r2SCAN+rVV10 predicts that the etch step (*Si)3Si• + HBr(g) → (*Si)3SiBr + H(g) (the dangling bond taking Br from HBr) on Si(111) surface with each topmost Si atom bonded to one H atom (in-plane cell area of 1.15 nm²) (remark: this method missed its lab check on barriers; semilocal DFT tends to lower or remove radicals' barriers) has an activation barrier (from the adsorbed state) of 0.51 eV, a transition-state energy (relative to the separated reactants) of 0.21 eV, a reverse barrier (from the adsorbed products) of 0.04 eV and an overall barrier (largest rise from any state to a later one, desorption included) of 0.51 eV.
LAK on r2SCAN geometries gives an In atom (bonded to 6 O at 2.10 to 2.45 Å) in amorphous In-Ga-Zn oxide (In:Ga:Zn = 2:1:1) (defect-free, quenched sample 6) (remark: such values missed their lab check, which had only other elements; a learned potential made the glass) a quadrupole coupling C_Q of ¹¹⁵In of -188 MHz.
r2SCAN+rVV10 gives one Ti atom on free-standing monolayer 1H-MoTe2 with O in place of one Te of the upper face (remark: not checked against measurements; a trap on the path costs more to leave; assumes that the spin changes freely) a barrier to pass through the sheet from where it lands (from above) of 2.27 eV and a barrier to pass through the sheet from where it lands (from below) of 1.73 eV.
HSE06-D3(BJ)//r2SCAN+rVV10 gives the reaction Zn* + 2 F* + 2 H(Me2amd)(g) → Zn vacancy + Zn(Me2amd)2(g) + 2 HF(g) (Me2amd = N,N'-dimethylacetamidinate) at a top Zn atom (originally bonded to 5 F) on (110) ZnF2 surface (cell area 1.65 nm²) (remark: r2SCAN+rVV10 missed its lab check on which materials etch) an overall reaction energy per atom removed of 3.45 eV.
transition-state theory with Eckart tunneling on PW6B95-D3(BJ)//ωB97X-D3(BJ) predicts that the gas-phase reaction MoO2Br2 + N2H4 → MoO2(NH2NH)Br + HBr (remark: the same calculation in ωB97M-V missed its lab check on rates) has a log10 of the rate constant in cm³ molecule⁻¹ s⁻¹ (100 °C, high-pressure limit) of -17.3, a log10 of the rate constant in cm³ molecule⁻¹ s⁻¹ (200 °C, high-pressure limit) of -16.9, a log10 of the rate constant in cm³ molecule⁻¹ s⁻¹ (300 °C, high-pressure limit) of -16.6 and a log10 of the rate constant in cm³ molecule⁻¹ s⁻¹ (400 °C, high-pressure limit) of -16.3.
r2SCAN with a full core hole gives an O atom (neighbours Ga at 1.86 Å (which has 4 O), Ga at 1.88 Å (4 O), Ga at 1.88 Å (4 O)) in amorphous InGaZnO4 (cooled at 3 K/ps) (defect-free, quenched sample 3, 1 eV broadening, energy scale calibrated to ZnO's measured peak) (remark: not checked against measurements; a learned potential made the glass) a peak cross-section of the O K-edge absorption (1st of 2 peaks) of 1.50 Mb and a peak cross-section of the O K-edge absorption (2nd of 2 peaks) of 1.20 Mb.
a collision-limit estimate on r2SCAN-D4//PBE0-D3(BJ) gives the gas-phase reaction SnMe3(iBu) → SnMe3 + iBu (remark: not checked against measurements) a log10 of an upper bound on the high-pressure rate constant in s⁻¹ (200 °C) of -7.9, a log10 of an upper bound on the high-pressure rate constant in s⁻¹ (300 °C) of -3.0 and a log10 of an upper bound on the high-pressure rate constant in s⁻¹ (400 °C) of 0.4.
B3LYP-D4/C-PCM gives the first transition state in the aqueous cleavage of the Si-N bond of Si(NHSiH3)3-NH2 (a cluster model of silicon nitride) by OH⁻ with N(CH3)4⁺ (3 further explicit waters, etchant at 1 mol/L, its parts already together, associative path; at this point: Si-O forms) a Si-N distance (bond to the leaving group) of 1.747 Å, a magnitude of the imaginary frequency of 120 cm-1, a Si-O distance (forming bond) of 2.554 Å and an angle between the forming bond and the bond to the leaving group of 80 degrees.
DFT (LDA) predicts that monoclinic (P21/c) ZrO2 with Gd on 12.5% of the cation sites, Ti on 6.25% of the cation sites and compensating vacancies on 3.12% of the O sites (stress-free, one quasi-random Zr26Gd4Ti2O62 cell) (remark: not checked against measurements; 4f levels left out) has a theoretical band gap (counting any defect levels) of 3.0 eV.
HSE06-D3(BJ)//r2SCAN+rVV10 predicts that the reaction O-H* + ZrCl4 → O-ZrCl3* + HCl (first ligand exchange) on hydroxylated β-Ga2O3(010), with 5.8 terminal OH and 5.8 bridging OH per nm² (1.37 nm² cell) (remark: not checked against measurements; other bonds change too) has a reaction energy (from the separated reactants to the separated products) of -1.59 eV, a reaction energy (from the separated reactants to the adsorbed products, before desorption) of -2.04 eV and a desorption energy of the gaseous product of 0.45 eV.
ωB97M-V//PBE0-D3(BJ) predicts that the gas-phase reaction RhCp(CO)(PF3) → RhCp(PF3) + CO (remark: not checked against measurements; a ground state's spin is unsure) has a bond dissociation enthalpy at 298 K of 218.8 kJ/mol, a Gibbs energy of reaction at 298 K and 1 bar of 172 kJ/mol, a Gibbs energy of reaction at 500 K and 1 bar of 139 kJ/mol and a Gibbs energy of reaction at 700 K and 1 bar of 106 kJ/mol.
DFT (LDA) predicts that scandium-doped wurtzite AlN (8.33% of cation sites) ((0001)-oriented film at +1% epitaxial strain, biaxial, one Al44Sc4N48 special quasirandom structure, uniform switching through the hexagonal layered (h-BN-type) phase) has a spontaneous polarization (half the charge switched along c) of 124.6 μC/cm².